First-principles data

[DFT-r2SCAN] 4H-SiC, Co_Si, 4H polytype, charge +1, on the Si site with 4 C at 1.89 to 1.90 Å, atom: Co with 4 C at 1.88 to 1.90 Å, part of the defect: net Bader charge on Co in the ground state = 0.74 e
[r2SCAN on r2SCAN+rVV10 geometries] bare Co(0001), surface Co atom (bonded to 9 Co, and to C of the adsorbate; 0.2 Å above the adsorbate-free surface's top heavy atom) beside intact adsorbed MgCp2, coverage 1.19 per nm² (remark: partly dissociated, with a bond stretched by over 18%; at best metastable, as a reacted form is lower): net Bader charge of the cobalt atom in the ground state = 0.08 e, q_Bader(Co) with the core hole (hole charge included) = -0.02 e, ground-state local spin moment of Co = 1.83 μB, local spin magnetic moment on Co in the core-hole state = 0.48 μB
[DFT-r2SCAN] MoSi2 (I4/mmm), Co migration by the vacancy mechanism, on Si's site, paired with a vacancy of Si: Bader charge of Co in the lowest-energy configuration = 0.13 e, local magnetic moment on Co in the most stable configuration = 1.72 μB, relaxation volume in the lowest-energy state = -1.7 Å³, shortest Co-Mo distance in the lowest-energy state = 2.45 Å, shortest Co-Si distance in the lowest-energy state = 2.51 Å
[DFT-r2SCAN] Rh (Fm-3m, no. 225), (111) cleavage through a layer of substitutional Co on Rh sites, 4.0 Co atoms/nm² (1 per 4 primitive in-plane cells), charge-neutral supercell, cleavage plane between atomic layers 2.19 Å apart, Co in the crystal prior to cleavage (remark: r2SCAN probably overstates the clean faces' magnetism): partial charge on cobalt from Bader analysis = 0.52 e, minimum Co-Rh distance = 2.66 Å, magnetic moment on the Co atom = 2.28 μB, expansion perpendicular to the sheet = -0.01 Å
[DFT-r2SCAN] one extra Co atom in phosphosilicate glass whose P:Si atomic ratio is 1:8, q = +2, ensemble mean over amorphous models, lowest-energy site in each (remark: the glass is a bond-switching model): Bader partial charge of cobalt = 1.44 e, net magnetic moment (spin) = 3 μB